Computed values

Within r²SCAN, K₅Li₃Ba₄Mg₄H₂₄ (space group R3m) is found to have a volume of 14.2 Å3/atom.

Within r2SCAN+rVV10, Ag₂Cu₂MgCdSi₂Te₈ (space group P1) is found to have a volume of 29.1 Å3/atom.

Within HSE06, the tantalum vanadium sulfide Ta₃V₁₀S₂₅ (space group P3̄m1) is found to have a calculated band gap of 0.00 eV.

Cs₂KTlW₂S₈ (space group Pmc2₁) was studied in HSE06+D3, where its calculated band gap equals 2.82 eV.

Within band alignment in G0W0 (on r2SCAN's bands), a (1 2 1)-oriented surface of post-aragonite SrCO₃ (space group Pmmn) (remark: a learned potential puts a cut that couldn't be used 0.23 J/m² lower) is found to have a G0W0 ionization potential of the most stable surface of 7.87 eV and a one-shot GW electron affinity at the most stable facet of -0.21 eV.

the titanium ruthenium rhodium germanide Ti₁₇Ru₂₅Rh₆Ge₁₆ (space group I4̄3m) was studied in r²SCAN (remark: the magnetic order is undecided), where its net spin moment equals 0.03 μ_B/atom.

A (0001)-oriented surface of Ni₁₂Ge₄BTe₇ (space group R3m) (slab: large) was studied in RPBE, where its RPBE adsorption energy of Cl equals -0.94 eV, its *OH adsorption energy ΔE from RPBE equals -1.30 eV and its difference in adsorption energy (Cl minus OH) calculated with the RPBE functional equals 0.36 eV.

Cs₆GaAl₃As₂Se₆ (space group P2₁) was studied in r2SCAN+rVV10, where its volume equals 34.1 Å3/atom.

Within r²SCAN, the hafnium aluminum carbide HfAl₄C₄ (space group P3m1) is found to have a shear modulus μ of 112 GPa and a modulus of elasticity in tension of 280 GPa.

SD-Li₂PO₂N was studied in r²SCAN, where its crystal density equals 2.65 g/cm³ and its cohesive energy per atom equals 4.89 eV/atom.

Within vdW-DF3-opt2, Tl₅GeS₄ (space group C2/m) is found to have a calculated band gap of 0.00 eV.

Within r²SCAN, the La-Ni-Pt-Al compound La₃Ni₂PtAl₃ (space group P6̄2m) is found to have a volume of 20.6 Å3/atom.

Within r2SCAN+rVV10, ThMo₆Se₆S₂ (space group R3̄) is found to have a net spin moment of 0.00 μ_B/atom.

Within r2SCANh, Y2MgZrO6 (space group P21/c) is found to have a volume of 12.1 Å3/atom.

Within r2SCAN+rVV10, WSi₂P₄ (space group P6₃/mmc) is found to have a compression modulus of 56 GPa.

the chromium oxide Cr₂O₅ (space group Pnma) was studied in r2SCAN+U, where its E_form equals -1.73 eV/atom.